Calculated properties

[RPBE-D3//r2SCAN+rVV10] SiF2/Si(100) adsorption system, bare p(2×2) substrate with buckled dimers, intact molecule, surface coverage 0.85 nm^-2 (remark: the same calculation in r2SCAN+rVV10 missed its lab check): electronic adsorption energy ΔE_ads, exothermic negative = -1.93 eV
[r2SCAN+rVV10//rev-vdW-DF2] cyclo[CH(SiH3)CHCHCHCH] adsorbed on Si-terminated C49-TiSi2(021) (axes a < c < b) (remark: the same calculation in rev-vdW-DF2 missed its lab check): adsorbate binding energy (negative = attractive) = -1.98 eV, formation energy taking SiH4(g), CH4(g) and H2(g) as reference states = 4.78 eV
[r2SCAN+rVV10] F2(ads) on surface-fluorinated wurtzite-structure ZnO(10-10) with 11.9 F per 100 Å², intact molecule, surface coverage 0.75 nm^-2 (remark: not checked against measurements; the surface is metastable, as it has a lower form; at best metastable, as a reacted form is lower in r2SCAN+rVV10): electronic adsorption energy ΔE_ads, exothermic negative = -0.29 eV
[ωB97M-V//r2SCAN+rVV10] SnBr4 adsorbed on silanol-terminated α-cristobalite SiO2(101), 4.9 single (non-geminal) silanols per nm², intact molecule, surface coverage 0.61 nm^-2 (remark: the same calculation in r2SCAN+rVV10 missed its lab check): electronic adsorption energy ΔE_ads, exothermic negative = -0.61 eV
[rev-vdW-DF2//r2SCAN+rVV10] acetone adsorbed on bare α-MoO3(010), intact molecule, surface coverage 0.77 nm^-2: electronic adsorption energy ΔE_ads, exothermic negative = -0.41 eV
[rev-vdW-DF2//r2SCAN+rVV10] NH2 adsorbed on fluorinated β-Ga2O3(010) with 2.9 terminal and 8.7 bridging F per nm², intact molecule, surface coverage 0.73 nm^-2 (remark: not checked against measurements; the surface is metastable, as it has a lower form): electronic adsorption energy ΔE_ads, exothermic negative = -1.63 eV
[HSE06-D3//r2SCAN+rVV10] RuCpEt(CO)2 adsorbed on amorphous Al2O3 with 7.2 OH per nm², intact molecule, surface coverage 0.90 nm^-2 (remark: not checked against measurements; one small patch, and a learned potential made the glass; the surface is metastable, as it has a lower form): electronic adsorption energy ΔE_ads, exothermic negative = -1.07 eV
[r2SCAN+rVV10] H2O adsorbed on β-Si3N4(0001) with 6.0 F and 6.0 NH per nm², coverage 0.67 per nm², intact (remark: not checked against measurements): electronic adsorption energy ΔE_ads, exothermic negative = -0.44 eV
[r2SCAN+rVV10] SiCl4 on clean Ti(0001), intact molecule, surface coverage 0.84 nm^-2 (remark: this method missed its lab check; the slab's magnetism is unchecked; the slab's magnetism is probably much exaggerated; at best metastable, as a reacted form is lower in r2SCAN+rVV10): electronic adsorption energy ΔE_ads, exothermic negative = -0.50 eV
[vdW-DF2] 2,2,6,6-tetramethyl-3,5-heptanedione (enol) adsorbed on Mo(110), with half a layer of O in threefold hollows (2×1), coverage 0.55 per nm², intact (remark: not checked against measurements; at best metastable, as a reacted form is lower in r2SCAN+rVV10): electronic adsorption energy ΔE_ads, exothermic negative = -0.94 eV
[vdW-DF2] pyrrole adsorbed on TiN(111), with a full layer of NH in the places of the next N, intact molecule, surface coverage 1.08 nm^-2 (remark: not checked against measurements; an idealized termination): electronic adsorption energy ΔE_ads, exothermic negative = -0.35 eV
[HSE06-D3//r2SCAN+rVV10] WCl5/fluorinated m-HfO2(-111) (18.3 F nm⁻²), intact molecule, surface coverage 0.76 nm^-2 (remark: not checked against measurements; the surface is metastable, as it has a lower form; a bond of the surface opens): electronic adsorption energy ΔE_ads, exothermic negative = -1.42 eV
[rev-vdW-DF2//r2SCAN+rVV10] EtSH adsorbed on hydroxylated anatase TiO2(001), with 4.7 terminal OH per nm², intact molecule, surface coverage 0.78 nm^-2 (remark: not checked against measurements; the real surface's reconstruction is left out): electronic adsorption energy ΔE_ads, exothermic negative = -0.56 eV
[rev-vdW-DF2//r2SCAN+rVV10] PH3 on hydroxylated hexagonal La2O3(0001) at 10.0 OH nm⁻², intact molecule, surface coverage 0.83 nm^-2 (remark: not checked against measurements; one of several forms of this termination; the surface is metastable, as it has a lower form; a bond of the surface opens): electronic adsorption energy ΔE_ads, exothermic negative = -0.32 eV
[RPBE//rev-vdW-DF2] TaH3Cp2 adsorbed on Si-terminated TaSi2(10-12) (remark: the same calculation in rev-vdW-DF2 missed its lab check): adsorbate binding energy (negative = attractive) = -0.03 eV, formation energy relative to Ta(s), CH4(g) and H2(g) = 12.29 eV
[RPBE//rev-vdW-DF2] CO adsorbed on Ir(211) (remark: the same calculation in rev-vdW-DF2 missed its lab check): adsorbate binding energy (negative = attractive) = -2.14 eV, formation energy taking CH4(g), H2O(g) and H2(g) as reference states = 0.58 eV
[HSE06-D3//r2SCAN+rVV10] HI adsorbed on single-layer MoS2 without a substrate, intact molecule, surface coverage 0.72 nm^-2 (remark: not checked against measurements): electronic adsorption energy ΔE_ads, exothermic negative = -0.35 eV
[r2SCAN+rVV10//rev-vdW-DF2] RuO2 on N-precovered Ru(0001) (5.9 N/nm²), A = 1.02 nm² (remark: the same calculation in rev-vdW-DF2 missed its lab check on clean surfaces): adsorbate binding energy (negative = attractive) = -4.38 eV, weakening of adsorption relative to the clean surface (positive if weaker) = 1.12 eV
[rev-vdW-DF2] CH3CH(CH3)CH3 adsorbed on the (110) facet of Al3Ti with Al as the terminating layer (remark: this method missed its lab check): adsorbate binding energy (negative = attractive) = -0.34 eV, E_f (vs. CH4(g), H2(g)) = 1.55 eV
[rev-vdW-DF2] CH3OH adsorbed on Si-terminated CoSi2(111) (remark: this method missed its lab check): adsorbate binding energy (negative = attractive) = -0.56 eV, formation energy taking CH4(g), H2O(g) and H2(g) as reference states = 0.62 eV
[r2SCAN+rVV10] ReF6 on clean Cu(111), intact molecule, surface coverage 1.14 nm^-2 (remark: this method missed its lab check): electronic adsorption energy ΔE_ads, exothermic negative = -1.78 eV